Computed values

Compound, System, Functional, Remark, Result
(0001) face of beta-Si3N4 bearing 6.0 NH2 and 6.0 NH species per square nanometre, "Si atom (in a molecule with no bond to the surface; bonded to 2 H and 2 N) of intact adsorbed SiH2(NEt2)2, θ = 0.67 nm⁻²", HSE06 ΔSCF on r²SCAN+rVV10 geometries, not checked against measurements, core-level Si 2p3/2 binding-energy shift (relative to Si bonded to 2 H and 2 N in gaseous SiH2(NEt2)2) -0.69 eV
bare Cu(111), "Si atom (bonded to 2 H and 2 N, and to 2 Cu of the surface) of intact adsorbed SiH2(NMe2)2, coverage 1.14 per nm²", PBEsol ΔSCF on r²SCAN+rVV10 geometries, not checked against measurements, "core-level Si 2p3/2 binding-energy shift (relative to Si bonded to 2 H and 2 N in gaseous SiH2(NMe2)2, after adding the adsorbate-free surface's work function) -0.60 eV"
clean anatase TiO2(101) surface, "Si atom (bonded to N and 3 C) of intact adsorbed SiMe3(NMe2), θ = 0.86 nm⁻²", PBEsol ΔSCF on r²SCAN+rVV10 geometries, not checked against measurements, core-level Si 2p3/2 binding-energy shift (relative to Si bonded to N and 3 C in gaseous SiMe3(NMe2)) 0.22 eV
bare Cu2O(111), "Si atom (in C6H16NSi; bonded to 2 H and N, and to O and Cu of the surface) of reacted SiH3(NiPr2) (split into C6H16NSi (on Cu and O) and H (on Cu)), coverage 0.81 per nm²", PBEsol ΔSCF on r²SCAN+rVV10 geometries, "not checked against measurements; another termination may be more stable; the surface is metastable, as it has a lower form; includes a rearrangement of the slab; other products may be lower", core-level Si 2p3/2 binding-energy shift (relative to Si bonded to 3 H and N in gaseous SiH3(NiPr2)) 0.26 eV
F/a-HfO2 at 6.7 F atoms nm⁻², "Si atom (bonded to N and 3 C; one of 2 alike) of intact adsorbed SiMe3(NHSiMe3), θ = 0.84 nm⁻²", HSE06 ΔSCF on r²SCAN+rVV10 geometries, "not checked against measurements; one small patch, and a learned potential made the glass; the surface is metastable, as it has a lower form", core-level Si 2p3/2 binding-energy shift (relative to Si bonded to N and 3 C in gaseous SiMe3(NHSiMe3)) 0.46 eV